According to HSE06, the (1110) face of tetragonal Hg2Cd2ZnTe5 (I-4m2) (outermost layer Hg2Cd2ZnTe5, subsurface Hg2Cd2ZnTe5, from the bulk band edges) has an electron affinity of 4.54 eV.